Simulation summary

We ran r2SCAN+rVV10 on Cs1 P4 Rb4 [No. 12] and found that its nearest neighbours (P–P) is 2.18 Å, its nearest neighbours (Rb–P) is 3.43 Å and its nearest neighbours (Cs–Rb) is 3.71 Å.
We ran r2SCAN on Ge2 Sr1 Zn3 [No. 12] and found that its nearest neighbours (Zn–Ge) is 2.49 Å and its nearest neighbours (Sr–Ge) is 3.23 Å.
When C6H10O3 [No. 15] is calculated with r2SCAN+rVV10, the nearest neighbours (H–O) is 0.99 Å, the nearest neighbours (C–H) is 1.09 Å and the nearest neighbours (C–O) is 1.23 Å.
When wilhelmkleinite (ZnFe2(AsO4)2(OH)2) is calculated with r2SCAN+U, the nearest neighbours (H–O) is 0.98 Å, the nearest neighbours (As–O) is 1.67 Å, the nearest neighbours (Fe–O) is 1.91 Å and the nearest neighbours (Zn–O) is 2.02 Å.
We ran r2SCAN on Ga1 Mg1 Pd5 [No. 123] and found that its nearest neighbours (Pd–Ga) is 2.50 Å, its nearest neighbours (Mg–Pd) is 2.77 Å and its nearest neighbours (Pd–Pd) is 2.77 Å.
We ran r2SCAN on Au1 S2 V1 [No. 166] and found that its nearest neighbours (Au–S) is 2.30 Å and its nearest neighbours (V–S) is 2.42 Å.
We ran r2SCAN on In1 La3 Ru1 [No. 2] and found that its nearest neighbours (La–Ru) is 2.56 Å and its nearest neighbours (Ru–In) is 2.92 Å.
We ran r2SCAN on CmRe2O8 [No. 225] and found that its nearest neighbours (Re–O) is 1.75 Å and its nearest neighbours (Cm–O) is 2.43 Å.